Computed values

1. Sr2MnMoO6 (P21/c): r2SCAN+U and HSE06 highest longitudinal-optic (LO) polar mode frequency 740 cm-1
2. olivine Mn2GeS4: r2SCAN and HSE06 highest longitudinal-optic (LO) polar mode frequency 438 cm-1
3. MoSBr (F-43m): DFT-r2SCAN highest longitudinal-optic (LO) polar mode frequency 467 cm-1
4. NZP-type SrZr4(PO4)6: DFT-r2SCAN highest longitudinal-optic (LO) polar mode frequency 1232 cm-1
5. hexagonal Al2(HPO3)3 (aluminum phosphite) (P6_3/m): DFT-r2SCAN highest longitudinal-optic (LO) polar mode frequency 2538 cm-1
6. tetragonal Ag2 O2 Sr1 (I4_1/amd): DFT-r2SCAN highest longitudinal-optic (LO) polar mode frequency 596 cm-1
7. monoclinic Al2 Mg1 Se2 Te2 (C2): r2SCAN and r2SCAN+rVV10 highest longitudinal-optic (LO) polar mode frequency 379 cm-1
8. rhombohedral Ge1 Mn1 O12 S3 (R3c): r2SCAN+U and HSE06 highest longitudinal-optic (LO) polar mode frequency 1324 cm-1
9. monoclinic Fe2 O5 Pd1 (C2/c): r2SCAN+U and HSE06 highest longitudinal-optic (LO) polar mode frequency 750 cm-1
10. trigonal ordered In0.25Ga0.75N (P3m1): DFT-r2SCAN highest longitudinal-optic (LO) polar mode frequency 735 cm-1
11. monoclinic Bi1 Cr1 F1 O4 (C2/m): DFT-r2SCAN highest longitudinal-optic (LO) polar mode frequency 1043 cm-1
12. trirutile nickel antimonate: r2SCAN+U and HSE06 highest longitudinal-optic (LO) polar mode frequency 792 cm-1
13. orthorhombic Ba1 Cu1 S3 Sc1 (Cmcm): DFT-r2SCAN highest longitudinal-optic (LO) polar mode frequency 348 cm-1
14. triclinic Au1 Gd3 O6 (P-1): r2SCAN and HSE06 highest longitudinal-optic (LO) polar mode frequency 675 cm-1
15. CaYAsSe (R3m): r2SCAN and r2SCAN+rVV10 highest longitudinal-optic (LO) polar mode frequency 265 cm-1
16. ceria (CeO2) (Fm-3m): DFT-r2SCAN highest longitudinal-optic (LO) polar mode frequency 542 cm-1 [experiment: zone-centre LO phonon = 585 cm⁻¹ (fluorite)]
17. tetragonal O6 Ti1 Zr2 (P4_2/mnm): DFT-r2SCAN highest longitudinal-optic (LO) polar mode frequency 761 cm-1
18. monoclinic F5 Mn3 O1 (C2/m): r2SCAN+U and HSE06 highest longitudinal-optic (LO) polar mode frequency 627 cm-1
19. tetragonal H5 K3 Pt1 (P4/mbm): DFT-r2SCAN highest longitudinal-optic (LO) polar mode frequency 1779 cm-1
20. FeGaTeO6 (P-31c): r2SCAN+U and HSE06 highest longitudinal-optic (LO) polar mode frequency 755 cm-1
21. triclinic Au2 Ba1 Ge1 S1 Se3 (P1): r2SCAN and r2SCAN+rVV10 highest longitudinal-optic (LO) polar mode frequency 369 cm-1
22. spinel Y2ZnSe4: r2SCAN and r2SCAN+rVV10 highest longitudinal-optic (LO) polar mode frequency 252 cm-1
23. orthorhombic In1 O4 Rh1 Zn1 (Imma): DFT-r2SCAN highest longitudinal-optic (LO) polar mode frequency 640 cm-1
24. hexagonal Mo1 Se6 Te2 W3 (P-6m2): r2SCAN and r2SCAN+rVV10 highest longitudinal-optic (LO) polar mode frequency 305 cm-1
25. monoclinic O4 Sb2 Sr1 (C2/m): r2SCAN and r2SCAN+rVV10 highest longitudinal-optic (LO) polar mode frequency 752 cm-1
26. orthorhombic La1 O7 Ta1 Y2 (Cmcm): DFT-r2SCAN highest longitudinal-optic (LO) polar mode frequency 708 cm-1
27. Ba3CaPdO6 (R-3c): DFT-r2SCAN highest longitudinal-optic (LO) polar mode frequency 563 cm-1
28. β-germanium nitride (P6_3/m): DFT-r2SCAN highest longitudinal-optic (LO) polar mode frequency 931 cm-1
29. ZnNiAl4O8 (R3m): r2SCAN+U and HSE06 highest longitudinal-optic (LO) polar mode frequency 837 cm-1
30. orthorhombic La2 S5 Th1 (Pnma): DFT-r2SCAN highest longitudinal-optic (LO) polar mode frequency 337 cm-1
31. weberite-type Sm3TaO7 (C222_1): DFT-r2SCAN highest longitudinal-optic (LO) polar mode frequency 862 cm-1
32. TiV2MoO6 (R3): r2SCAN+U and HSE06 highest longitudinal-optic (LO) polar mode frequency 699 cm-1